Calculated properties

Task: estimate the PET-OMAD-S (machine-learned potential) result for MgZnS$_2$ (R3m).
Answer: average lattice thermal conductivity at 300 K 15.00 W/m·K, basal-plane (⊥ c) lattice thermal conductivity at T = 300 K 16.35 W/m·K, lattice thermal conductivity parallel to c (300 K) 12.29 W/m·K and average lattice thermal conductivity of the isotopically pure crystal at 300 K 15.59 W/m·K

Q: What does r²SCAN give for NbHfTaC$_3$ (Imm2)?
A: The enthalpy of formation is -0.9 eV atom⁻¹.

Task: estimate the HSE06 result for RbTl2NbSe4 (I-42m) (at 2 GPa).
Answer: computed E$_g$ 2.5 eV

Q: What does PBEsol give for Ta2MoAsP2 (Amm2)?
A: The polycrystalline longitudinal sound velocity is 5.986 km s⁻¹, the speed of sound (shear waves, polycrystal) is 3.465 km s⁻¹ and the Debye temperature Θ$_D$ from the average sound velocity is 458.8 K.

Q: What does PBEsol give for Na$_6$Al$_2$As$_3$P (Cm)?
A: The mean atomic volume is 24 A^3/atom.

Task: estimate the r²SCAN+D3(BJ) result for Ba$_2$AuAs (Fm$\bar{3}$m).
Answer: mean atomic volume 31 A^3/atom

Task: estimate the rVV10 result for SnBrI3 (P21) (at 2 GPa).
Answer: min. optical phonon freq. at Γ (imag. as negative) 13.08 cm-1

Task: estimate the HISS result for FeIr$_2$Al$_3$ (P4/mmm).
Answer: computed E$_g$ 0.0 eV